Task: estimate the optPBE-vdW result for Ti$_3$PtB$_4$ (space group Pmmm, No. 47) (at the lattice parameters of V$_3$PtB$_4$).
Answer: density of states within about 0.2 eV of the Fermi level 0.384 states/eV per atom

Task: estimate the r2SCAN+rVV10 result for Au$_5$Ag (space group P4/mmm, No. 123) (at the lattice parameters of Au$_5$Cu).
Answer: density of states within about 0.2 eV of the Fermi level 0.254 states/eV per atom

Task: estimate the HSE03 result for K6Cd3O (space group C2/m).
Answer: density of states within about 0.2 eV of the Fermi level 0.466 states/eV per atom

Q: What does r2SCAN+SOC give for Ca$_2$PdZn$_2$ (space group Immm, No. 71)?
A: The density of states within about 0.2 eV of the Fermi level is 0.532 states/eV per atom.

Task: estimate the vdW-DF result for Ta2GaC (space group R-3m).
Answer: density of states within about 0.2 eV of the Fermi level 0.462 states/eV per atom and mean Fermi velocity 5.054 10⁵ m/s

Task: estimate the r2SCAN meta-GGA result for AuPt$_3$ (space group I4/mmm, No. 139).
Answer: density of states within about 0.2 eV of the Fermi level 1.327 states/eV per atom, mean Fermi velocity 3.229 10⁵ m/s, Drude plasma energy (mean over directions) 5.963 eV, Drude plasma energy (in the basal plane) 6.111 eV, Drude plasma energy (along c) 5.657 eV and resistivity times mean free path, ρλ (mean over directions) 6.839 10⁻¹⁶ Ω m²

Task: estimate the GGA-PBEsol result for VFe2 (space group Immm) (remark: doubtful).
Answer: density of states within about 0.2 eV of the Fermi level 0.664 states/eV per atom, mean Fermi velocity 3.580 10⁵ m/s, spin polarisation near the Fermi level 4.90 %, shear modulus (Hill average) 96.17 GPa, Young's modulus (Hill average) 250.7 GPa and largest spin moment on one atom 1.980 μB

Q: What does GGA-PBEsol give for Pt4GaGe (space group P4/mmm)?
A: The density of states within about 0.2 eV of the Fermi level is 0.164 states/eV per atom, the shear modulus (Hill average) is 68.52 GPa, the Young's modulus (Hill average) is 184.9 GPa, the elastic constant C11 is 290.7 GPa, the elastic constant C12 is 174.4 GPa and the elastic constant C13 is 147.5 GPa.

Task: estimate the r2SCAN meta-GGA result for Sr6AsN (space group C2/m) (-1% uniaxial strain along [100]).
Answer: density of states within about 0.2 eV of the Fermi level 0.756 states/eV per atom, energy relative to the unstrained cell 0.502 meV/atom and uniaxial stress, positive in tension -0.323 GPa

Q: What does SCAN+rVV10 give for ordered Sn$_{1.5}$Si$_{1.5}$Pb (space group P3m1, No. 156) (at the lattice parameters of Sn$_3$Ge$_2$Si$_3$)?
A: The density of states within about 0.2 eV of the Fermi level is 0.117 states/eV per atom.

Task: estimate the HISS+SOC result for Ir$_2$Ru (space group Immm, No. 71).
Answer: density of states within about 0.2 eV of the Fermi level 0.640 states/eV per atom and mean Fermi velocity 6.681 10⁵ m/s

Task: estimate the WC result for TaAgAl$_2$ (space group P4/mmm, No. 123).
Answer: density of states within about 0.2 eV of the Fermi level 0.295 states/eV per atom and mean Fermi velocity 5.690 10⁵ m/s